{"formula": "dehydrated surface of amorphous SiO2 bearing strained, exposed Si centers and 1.4 free OH groups per square nanometer", "case": "reaction [C4H9S]* + HfCl4 → Cl* + [C4H9S]HfCl3 at a full inhibitor layer of butanethiol (bound by BuSH → C4H9S* + H*; 0.7 per nm²), surface cell area 1.45 nm², p = 10 Pa", "xc": "transition-state theory on rev-vdW-DF2//r²SCAN+rVV10", "remark": "not checked against measurements; one patch of a glass that a learned potential made; the slab has a lower form; with estimated vibrations", "log10 k_fwd (k_fwd in s⁻¹, adsorbed reactant) at 250 °C": -1.1}
{"formula": "amorphous Si3N4 surface with 4.3 F atoms and 4.3 NH groups per nm²", "case": "reaction HfCl4 → HfCl3* + Cl* (opening one of the surface's Si-N bonds), surface cell area 1.16 nm², p = 10 Pa", "xc": "transition-state theory on ωB97M-V//r²SCAN+rVV10", "remark": "r2SCAN+rVV10 missed its lab check on sticking probabilities; its edge-sharing tetrahedra may be unusually reactive; one patch of a glass that a learned potential made; the saddle covers only part of the step; the slab has a lower form; with estimated vibrations", "log10 k_fwd (k_fwd in s⁻¹, adsorbed reactant) at 250 °C": -0.4}
{"formula": "amorphous HfO2 with 6.7×10¹⁴ OH/cm²", "case": "reaction O-[C4H12NSi]* + Hf(NMe2)4 → O-Hf(NMe2)3* + [C4H12NSi]NMe2 (Hf(NMe2)4 = tetrakis(dimethylamido)hafnium) at a full inhibitor layer of bis(dimethylamino)dimethylsilane (bound by SiMe2(NMe2)2 + H* → SiC4H12N* + C2H7N; 1.7 per nm²), less one molecule per cell,, surface cell area 1.19 nm², p = 10 Pa", "xc": "transition-state theory on ωB97M-V//r²SCAN+rVV10", "remark": "not checked against measurements; from a constrained structure, not a true saddle; one patch of a glass that a learned potential made; with estimated vibrations", "log10 k_fwd (k_fwd in s⁻¹, adsorbed reactant) at 250 °C": -4.4}
{"formula": "amorphous Al2O3 with 7.2 OH per nm²", "case": "reaction WOCl4 → WOCl3* + Cl* (with one of the surface's O pulled off it and onto the W in the product's settled form), 1.11 nm² cell, gas at 10 Pa", "xc": "transition-state theory on rev-vdW-DF2//r²SCAN+rVV10", "remark": "this method missed its lab check on sticking probabilities; a higher saddle may lie on the way; includes a surface proton's move; one patch of a glass that a learned potential made; other bonds change too; the slab has a lower form; with estimated vibrations", "log10 k_fwd (k_fwd in s⁻¹, adsorbed reactant) at 250 °C": 6.6}
{"formula": "bare Ru(0001)", "case": "reaction Ru(tmm)(CO)3 → Ru(tmm)(CO)2* + CO* (Ru(tmm)(CO)3 = tricarbonyl(trimethylenemethane)ruthenium) at a full inhibitor layer of butanal (bound by butanal → C4H7O* + ½ H2; 3.8 per nm²), less one molecule per cell,, 1.57 nm² cell, gas at 10 Pa", "xc": "transition-state theory on rev-vdW-DF2//r²SCAN+rVV10", "remark": "not checked against measurements; from a constrained structure, not a true saddle; the inhibitors move aside, over an unknown barrier; the top may be a constrained point on the way into the layer; with estimated vibrations", "log10 k_fwd (k_fwd in s⁻¹, adsorbed reactant) at 250 °C": 7.3}
{"formula": "bare (110) face of tungsten", "case": "reaction Ru(chd)(CO)3 → C9H7O3Ru* + H* (by C-H scission; Ru(chd)(CO)3 = tricarbonyl(1,3-cyclohexadiene)ruthenium), surface cell area 1.13 nm², p = 10 Pa", "xc": "transition-state theory on optB88-vdW//r²SCAN+rVV10", "remark": "r2SCAN+rVV10 missed its lab check on sticking probabilities; with estimated vibrations", "log10 k_fwd (k_fwd in s⁻¹, adsorbed reactant) at 250 °C": -1.6}
{"formula": "bare Cu(111)", "case": "reaction HfCpCl3 → Hf(C5H5)Cl2* + Cl* (HfCpCl3 = trichloro(cyclopentadienyl)hafnium) at a full inhibitor layer of butanethiol (bound by BuSH → C4H9S* + ½ H2; 6.1 per nm²), less one molecule per cell,, 1.48 nm² cell, gas at 10 Pa", "xc": "transition-state theory on rev-vdW-DF2//r²SCAN+rVV10", "remark": "not checked against measurements; with estimated vibrations", "log10 k_fwd (k_fwd in s⁻¹, adsorbed reactant) at 250 °C": -14.7}